Calculated properties

Crystal  Case  Method  Remark  Bond dissociation energy (BDE) at 0 K [eV]
removal of one hydrogen atom from an isolated SiHF2I molecule to leave SiF2I  -  CCSD(T)//ωB97X-D3(BJ)  not checked against measurements  3.99
reaction La(NH2)2(g) → La(NH2)(g) + NH2(g)  -  CCSD(T)//ωB97X-D3(BJ)  not checked against measurements  3.73
gas-phase dissociation PCl2(OiPr) → PCl2 + OiPr  -  B2GP-PLYP-D3(BJ)//ωB97X-D3(BJ)  not checked against measurements  3.84
the gas-phase dissociation TeMe → Te + CH3  -  ωB97M-V//ωB97X-D3(BJ)  not checked against measurements  2.27
the gas-phase dissociation MnMe(CO) → Mn(CO) + CH3  -  B2GP-PLYP-D3(BJ)//ωB97X-D3(BJ)  not checked against measurements; spin-contaminated; a structure keeps a stray imaginary mode; a ligand is only loosely held, with no true bond  1.70
removal of one oxygen atom from an isolated PO2Cl molecule to leave POCl  -  ωB97M-V//ωB97X-D3(BJ)  not checked against measurements  4.78
removal of one hydrogen atom from an isolated ZrHF3 molecule to leave ZrF3  -  r2SCAN-D4//ωB97X-D3(BJ)  not checked against measurements  3.04
gas-phase dissociation SiH2(PMe3) → SiH(PMe3) + H  -  PBE0-D3(BJ)//ωB97X-D3(BJ)  not checked against measurements  3.09
gas-phase dissociation FeCpMe(CO) → FeMe(CO) + Cp  -  PBE0-D3(BJ)//ωB97X-D3(BJ)  not checked against measurements  2.84
gas-phase dissociation EtSH → C2H5 + SH  parent molecule: ethanethiol  r2SCAN-D4//ωB97X-D3(BJ)  not checked against measurements  2.88
the gas-phase dissociation PtOCl → PtO + Cl  -  CCSD(T)//ωB97X-D3(BJ)  not checked against measurements; some of this molecule's thresholds have a large triples correction; a ground state's spin is unsure  3.30
gas-phase dissociation ZnMe2(PH3) → ZnMe2 + PH3  -  ωB97M-V//ωB97X-D3(BJ)  not checked against measurements  0.04
vapor-phase dissociation of [LiCl]2 to two LiCl molecules  -  r2SCAN-D4//ωB97X-D3(BJ)  not checked against measurements  2.14
gas-phase dissociation Ti(vinyl)(OMe)3 → Ti(OMe)3 + C2H3  -  PBE0-D3(BJ)//ωB97X-D3(BJ)  not checked against measurements  2.68
gas-phase dissociation Si(NHSiMe3) → Si + NHSiMe3  -  ωB97M-V//ωB97X-D3(BJ)  not checked against measurements  4.63
gas-phase dissociation Rh(MeCp)(C2H4)2 → Rh(MeCp)(C2H4) + C2H4  -  r2SCAN-D4//ωB97X-D3(BJ)  not checked against measurements  1.78
gas-phase dissociation Se(tBu)Cl → SeCl + tBu  -  B2GP-PLYP-D3(BJ)//ωB97X-D3(BJ)  not checked against measurements  2.53
the gas-phase dissociation Ir(C5Me5)(CO)2 → Ir(C5Me5)(CO) + CO  -  PBE0-D3(BJ)//ωB97X-D3(BJ)  not checked against measurements; a ground state's spin is unsure  3.02
the gas-phase dissociation B(AsH3) → B + AsH3  -  PBE0-D3(BJ)//ωB97X-D3(BJ)  not checked against measurements  0.47
the gas-phase dissociation MnH(CO)2 → Mn(CO)2 + H  -  PBE0-D3(BJ)//ωB97X-D3(BJ)  not checked against measurements; a ground state's spin is unsure  2.27
gas-phase dissociation InMe(NEt2) → In(NEt2) + CH3  -  PBE0-D3(BJ)//ωB97X-D3(BJ)  not checked against measurements  0.77
gas-phase dissociation ZnH(NHtBu) → Zn(NHtBu) + H  -  B2GP-PLYP-D3(BJ)//ωB97X-D3(BJ)  not checked against measurements  3.40
the gas-phase dissociation Si(NHtBu)2 → Si(NHtBu) + NHtBu  -  ωB97M-V//ωB97X-D3(BJ)  not checked against measurements  4.04
gas-phase dissociation iPrNH2 → iPr + NH2  parent molecule: isopropylamine  ωB97M-V//ωB97X-D3(BJ)  not checked against measurements  3.59
gas-phase dissociation MgH(tBu) → MgH + tBu  -  r2SCAN-D4//ωB97X-D3(BJ)  not checked against measurements  1.67
removal of one fluorine atom from an isolated BOF2 molecule to leave BOF  -  B2GP-PLYP-D3(BJ)//ωB97X-D3(BJ)  not checked against measurements  3.07
gas-phase dissociation Me2NNH2 → NMe2 + NH2  parent molecule: 1,1-dimethylhydrazine  ωB97M-V//ωB97X-D3(BJ)  not checked against measurements  2.59
removal of one fluorine atom from an isolated MoHF5 molecule to leave MoHF4  -  PBE0-D3(BJ)//ωB97X-D3(BJ)  not checked against measurements  3.34
gas-phase dissociation Al(nBu)Cl2 → Al(nBu)Cl + Cl  -  ωB97M-V//ωB97X-D3(BJ)  not checked against measurements  5.22
gas-phase dissociation GeH2(NCMe) → GeH(NCMe) + H  NCMe: acetonitrile  CCSD(T)//ωB97X-D3(BJ)  not checked against measurements  2.95
the gas-phase dissociation acac → CH3C(O)CHCO + CH3  parent molecule: the neutral radical of the acetylacetonato ligand  B2GP-PLYP-D3(BJ)//ωB97X-D3(BJ)  not checked against measurements  1.05
removal of one chlorine atom from an isolated BCl(OH2) molecule to leave B(OH2)  -  ωB97M-V//ωB97X-D3(BJ)  not checked against measurements  5.21